Computed values

triclinic GeIn2O6Sr (P-1, #2) by r2SCAN -> volume 13.9 Å³/atom
orthorhombic HO6Ru3 (Pmn21, #31) by r2SCAN -> volume 9.7 Å³/atom
SnSi3 (P1) by r2SCAN -> volume 24.0 Å³/atom
cubic MgMn3O4 (P-43m, #215) by r2SCAN -> volume 12.6 Å³/atom
monoclinic CoFeTe2 (Pc, #7) by r2SCAN -> volume 25.9 Å³/atom
ZrNiAg2 (Cmcm) by r2SCAN -> volume 16.9 Å³/atom
orthorhombic CuIn2N5Si2 (Cmc21, #36) by r2SCAN+rVV10 -> volume 12.3 Å³/atom
Tl2MoO6 (C2/c) by r2SCAN -> volume 13.1 Å³/atom
monoclinic CoSi2Y4 (C2, #5) by r2SCAN -> volume 24.2 Å³/atom
trigonal KNa2Sb (P-3m1, #164) by HSEsol -> volume 32.5 Å³/atom
triclinic HfMoO6Zn (P-1, #2) by r2SCAN -> volume 11.4 Å³/atom
hexagonal BPd2Sc (P6222, #180) by r2SCAN -> volume 14.9 Å³/atom